PET-OMAD-S (machine-learned potential) gives a (110)-oriented Zr2NbRh surface in P4/mmm (9.3 Å thick layer) a surface energy of 1.68 J/m².
DFT-PBEsol gives rhodium on a lattice site (RhFe) in hcp Fe in P6_3/mmc (1-in-36 replacement) (remark: doubtful: the cells may be in different spin or electronic states, so their differences needn't come from the stated change) a net spin moment of the cell of 0.863 μB.
DFT (r2SCAN) predicts that NbZn7Se8 in P-4m2 (two solute atoms far from each other) (remark: doubtful) has a theoretical widest gap near the Fermi level of 1.027 eV.
hybrid DFT (HSE06) predicts that a (110) surface slab of HfTiMnRh (thickness of about 9 Å, with substitution of the outermost Mn by Re) has a theoretical band gap of 0.00 eV.
DFT (r2SCAN) predicts that a (110)-oriented TiRhCu surface in I4mm (8.9 Å thick layer) has a mean distance to the nearest neighbour of 2.524 Å, a distance between the film's outermost nuclei of 6.737 Å and a shortest distance between two atoms of 2.433 Å.
DFT (LDA) predicts that a (100)-oriented Mo2RhNi surface in I4/mmm (3.7 Å thick layer) has a work function of 4.72 eV.
hybrid DFT (HSE06) gives a (10-10)-oriented SrAu6Si surface in R-3m (9.7 Å thick layer) (remark: doubtful) a density of states within about 0.2 eV of the Fermi level of 0.280 states/eV per atom.
DFT (r2SCAN) gives the (10-10) surface of Y2RhGa3 in P63/mmc (4.7 Å film) a density of states within about 0.2 eV of the Fermi level of 0.826 states/eV per atom.
hybrid DFT (HSE06) predicts that a (0001) film of V2Ru (about 13 Å thick ({111} on the underlying cubic axes), with Ta for the outermost V) has a theoretical band gap of 0.00 eV.
DFT (r2SCAN) predicts that a (10-11)-oriented IrCo surface in R-3m (4.5 Å thick layer) has a magnetic moment of 1.27 μB per atom.
r²SCAN+D3(BJ)-ATM predicts that Na substituting for Ba (12-fold site) in Ba2Nb2O7 in P21 (1 in 8) (remark: doubtful) has a net spin moment of the cell of 0.333 μB and a largest spin moment on one atom of 0.114 μB.
DFT-PBEsol gives a substitutional strontium impurity at the lanthanum site (SrLa) in BaLaNO in R3m (1-in-7 replacement) (remark: doubtful) a net spin moment of the cell of 0.567 μB and a largest spin moment on one atom of 0.064 μB.
DFT (r2SCAN) predicts that the (110) surface of BaSrAl2 in Cmcm (13.1 Å film) has a mean distance to the nearest neighbour of 3.027 Å, a distance between the film's outermost nuclei of 12.51 Å and a shortest distance between two atoms of 2.541 Å.
OFR2 predicts that Nb6AlSn in Pm-3 has a volume of 17.7 Å³ per atom.
PBEsol+SOC predicts that a neutral niobium monovacancy (VNb) in AlNbO4 in F-43m (supercell size: 24 atoms) has a net spin moment of the cell of 5 μB, a largest spin moment on one atom of 0.925 μB and a largest orbital moment on one atom, in size of 0.031 μB.
hybrid DFT (HSE06) predicts that a (11-20)-oriented Mn2Rh3Ge surface in P-3m1 (4.2 Å thick layer) has a density of states within about 0.2 eV of the Fermi level of 0.308 states/eV per atom, a spin polarisation near the Fermi level of -22.43 % and a largest spin moment on one atom of 4.345 μB.